DFT results

crystal & space group & system & method & remark & result \\
\hline
diamond cubic Si & Fd-3m & Tc on Si's site, net spin 2 μB at charge +1 and 1 μB at charge 0 & DD-r2SCAN & such values missed their lab check & relaxation energy in charge state +1, from the equilibrium geometry of charge state 0 0.07 eV; mean number of phonons emitted (Huang–Rhys factor) on relaxing in charge state +1 from the charge 0 geometry 2.0; effective phonon frequency ħΩ for charge state +1 in the +1/0 configuration coordinate diagram 35 meV; relaxation energy in charge state 0, from the equilibrium geometry of charge state +1 0.08 eV; mean number of phonons emitted (Huang–Rhys factor) on relaxing in charge state 0 from the charge +1 geometry 2.1; effective phonon frequency ħΩ for charge state 0 in the +1/0 configuration coordinate diagram 37 meV \\
reaction MoCp(NO)* → Mo(Cp)* + NO* on Mo(111) & - & - & RPBE//rev-vdW-DF2 & only an estimate, as no saddle converged & transition-state energy relative to the adsorbed reactant 0.37 eV \\
pristine Co(0001) & - & surface Co atom (bonded to 9 Co, and to Si of the adsorbate; level with the adsorbate-free surface's top heavy atom; one of 2 alike) beside the adsorbed product of the step SiH2Cl* → SiH2* + Cl* (earlier: SiH2Cl2 dissociates at its bond to Cl), coverage 1.19 per nm² & r2SCAN ΔSCF on r2SCAN+rVV10 geometries & its lab check passed, but had no case like this; its calibration, in a metal, may not carry over; the product may have lower forms; about the mean of a spin-split line & Co 2p3/2 core-level binding energy relative to E_F (calibrated against one experimental peak) 778.37 eV \\
aqueous oxidation of the Si-Si bond of SiH3-SiH3 (a cluster model of silicon) by H2O2 with HCl & - & 3 further explicit waters, etchant at 1 mol/L, its parts already together, multistep oxidation & PBE0-D3(BJ)/SMD//B3LYP-D4 & this method missed its lab check; in ωB97M-V/SMD it lies below a neighboring minimum, so is no barrier from that side & relative free energy ΔG of transition state 2 (Si–O formation with rupture of Si–Si and O–O) at 25 °C with the separated reactants taken as zero 127.7 kJ/mol \\